Q: What does r2SCAN+rVV10 give for SiMe3(NHSiMe3) adsorbed on amorphous SiO2 with 2.1 OSiMe3 and 2.1 OH per nm² (coverage 0.69 × 10¹⁴ cm⁻², molecular state) (remark: not checked against measurements; one small patch, and a learned potential made the glass; the surface is metastable, as it has a lower form)?
A: The adsorbate binding energy Eb (more negative = stronger binding) is -0.76 eV.

Task: estimate the ωB97X-D3(BJ) result for gaseous SbCl2(NCO)⁺ (doublet, cation of: dichloro(isocyanato)antimony).
Answer: distance from the antimony centre to a ligand chlorine atom 2.244 angstrom, Sb–N distance 1.945 angstrom, chlorine–antimony–chlorine angle 107 degrees, smallest angle between Sb–Cl and Sb–N bonds at the same Sb atom 103 degrees and largest angle subtended at Sb by Cl and N 107 degrees

Q: What does HSE06 + transition-state theory with a kT/h prefactor give for a Si dangling bond (backed by two Si and one O) near the interface of HfO2/SiO2 on Si(001) (model 2) (0.5 Å into the Si from interface 1, the upper (001) face of Si against SiO2, total charge +1, reaction: Si-H + H on an anion → bare Si + H2) (remark: one path at one site in one model; the reactants have a lower arrangement; this method missed its lab check)?
A: The log10(k_forward [s⁻¹]), ZPE included, at 125 °C is 4.2 and the log10(k_forward [s⁻¹]), ZPE included, at 400 °C is 8.0.

Q: What does r2SCAN meta-GGA give for cleavage through a sheet of Mg on Ru sites in the (0001) plane of Ru in P63/mmc (3.95 Mg per nm² or 1 per 4 primitive cells of the plane, neutral cell, cut between atomic planes 2.13 Å apart) (remark: not checked against measurements)?
A: The ideal work of separation to form two relaxed surfaces is 4.79 J m-2.

Q: What does r2SCAN meta-GGA give for an O atom (bonded to 1 In, 1 Ga and 1 Zn; 3.20 Å from the defect) at interstitial H (charge -1; as a hydroxyl; nearest metals Ga at 2.3 Å, Ga at 2.5 Å, In at 2.7 Å, In at 2.9 Å and Ga at 2.9 Å) in InGaZnO4 quenched into the amorphous state at 3 K ps⁻¹ (remark: not checked against measurements; a learned potential made the glass; it may ionize in a larger cell; metals trap two of the electrons, and in HSE06 such forms are almost never as stable as charge +1; includes a lasting rearrangement of the glass; without the cell's charged background, about 0.2 eV higher per unit of positive charge; with the core hole its sign may differ)?
A: The O 1s binding energy shift in the initial-state approximation, relative to the O mean in the pristine film is 0.17 eV and the initial-state O 1s core-level shift (CLS) from the same atom's binding energy in the pristine structure is -0.21 eV.

Task: estimate the r2SCAN+rVV10 result for tetragonal Hf0.5Zr0.5O2 (P42/nmc) whose O sites are 3.12% vacant, uncompensated (epitaxially strained to the (111) plane of the polar phase at +2% biaxial strain, in its own lowest-energy orientation, single Hf16Zr16O62 SQS) (remark: the tetragonal cell is distorted, and is tetragonal only on average).
Answer: effective coordination number (ECN) of Hf 6.3, average bond length lav of Hf 2.122 angstrom, effective coordination number (ECN) of Zr 6.3, average bond length lav of Zr 2.154 angstrom, effective coordination number (ECN) of O 3.3 and average bond length lav of O 2.139 angstrom

Q: What does RPBE//rev-vdW-DF2 give for SiF2I2 adsorbed on the (110) facet of Mo3Si with Si as the terminating layer (remark: the same calculation in rev-vdW-DF2 missed its lab check; some starts fell apart, so it may be short-lived)?
A: The adsorption energy ΔE_ads (exothermic negative) is -0.51 eV and the formation energy with HF(g), SiH4(g), HI(g) and H2(g) as reference species is -3.88 eV.

Task: estimate the ωB97M-V//ωB97X-D3(BJ) result for the gas-phase dissociation InMe2(nPr)⁻ → InMe(nPr) + CH3⁻ (remark: not checked against measurements).
Answer: D(0 K) 2.93 eV

Task: estimate the r2SCAN+rVV10 result for the reaction H2O(g) → OH* + H* (dissociative adsorption; OH goes to the Si adatom and H to the Si rest atom) at an adatom and the nearest rest atom (bare Si and bare Si) on clean Si(111)-2×2 with adatoms (1.54 nm² cell).
Answer: TS bond length of the new O-Si bond 1.89 angstrom, TS bond length of the new H-Si bond 1.94 angstrom, saddle-point distance R(O···H) of the bond broken in the reaction 1.18 angstrom and lower limit on νi of the TS imaginary mode 765 1/cm

Task: estimate the r2SCAN+rVV10 result for an adatom of Au on free-standing monolayer 2H-MoSe2 (remark: not checked against measurements).
Answer: binding energy of the free neutral atom to the sheet (positive if bound) 1.04 eV

Q: What does r2SCAN on r2SCAN+rVV10 geometries give for a surface O atom (bonded to 3 Ti, and to Hf of the adsorbate; 0.1 Å above the adsorbate-free surface's top heavy atom) beside intact adsorbed HfF4 on TiN(111) with a complete O monolayer at the would-be N positions and 1/3 ML of H bound to O (adsorbed at an areal density of 1.08/nm²) (remark: an idealized termination)?
A: The O Bader charge (ground state) is -1.35 e and the atoms-in-molecules (AIM) charge on O with the core vacancy present and its charge counted is -0.85 e.

Q: What does HSE06 on r2SCAN geometries give for an O atom (bonded to 2 In and 1 Ga; 2.84 Å from the defect) at an O vacancy holding one H (charge +1; as H on metal; the missing O was bonded to 2 In, 1 Ga and 1 Zn; nearest metals In at 2.1 Å, Zn at 2.2 Å, In at 2.2 Å, Ga at 2.4 Å and In at 3.6 Å) in amorphous In-Ga-Zn oxide (In:Ga:Zn = 10:1:1) (remark: such values missed their lab check; a learned potential made the glass)?
A: The ¹⁷O quadrupole coupling C_Q (eQV_zz/h) is 5.68 MHz.

Task: estimate the PW6B95-D3(BJ)//ωB97X-D3(BJ) result for the gas-phase reaction Al(CH3)3 + Si(OH)(OSiH3)3 → Al(OSi(OSiH3)3)(CH3)2 + CH4 (second reactant: a molecular model of a lone silanol; surface modeled: silica) (remark: not checked against measurements; the new group bends back onto the metal, which a surface may not allow).
Answer: ΔrH(298 K) -189.5 kJ mol⁻¹

Task: estimate the r2SCAN+rVV10 result for polar orthorhombic (Pca21) HfO2 with La on 12.5% of the cation sites and Ta on 12.5% of the cation sites (stress-free, one quasi-random Hf24La4Ta4O64 cell, lowest unconstrained path found for polarization reversal in 32 formula units) (remark: not checked against measurements; the polar phase is strongly distorted; the saddle is unconfirmed).
Answer: energy barrier to polarisation reversal, ΔEb 4.2 meV per formula unit

Q: What does r2SCAN meta-GGA give for a vacancy of Hf next to interstitial H in HfSiO4 in I41/amd (charge -1, C1 symmetry, atom: the defect's H, with 1 O as neighbours) (remark: further local modes may be missing)?
A: The largest principal self-force constant with all other atoms frozen is 43.3 eV/Å², the self-force constant along the middle principal axis with the rest of the lattice frozen is 2.82 eV/Å², the on-site force constant along the softest direction (all other atoms fixed) is 1.23 eV/Å² and the harmonic zero-point energy difference (H minus D) is 86 meV.

Q: What does HSE06 hybrid DFT give for the Nb_C defect in 4H-silicon carbide in P63mc (4H phase, Nb displaced from the quasi-cubic C site on relaxation, +2 charge state with 1 unpaired spin) (remark: from a small supercell, whose images affect the defect strongly)?
A: The on-site force constant of Nb along the softest direction is 16.9 eV/Å², the intermediate principal value of the onsite force-constant tensor Φii of the niobium atom is 21.6 eV/Å² and the on-site IFC of Nb (stiffest axis) is 36.1 eV/Å².